crystal; symmetry; case; method; result
SiGeO4; P-42_1m, tetragonal; (100) surface, 4.4 Å slab; HSE06@PBE; IP 9.25 eV
TaSnSe4; P2/m; -; r2SCAN+rVV10; density of states within about 0.2 eV of the Fermi energy 0.401 states/eV per atom
lithium calcium phosphide LiCaP; P-62m, hexagonal; (10-10) surface, 6.0 Å slab; HSE06@PBE; calculated Eg^dir 1.292 eV
titanium ruthenium silicide TiRuSi; Pnma, orthorhombic; point defect Al_Si, dopant: Al, 12.5%; GGA-PBE; "lattice parameter a 6.111 Å; unit-cell edge length b 4.037 Å; lattice constant c 7.163 Å; average nearest-neighbor distance at the 9-coordinate dopant site 2.659 Å; change in average atomic volume 1.056 %"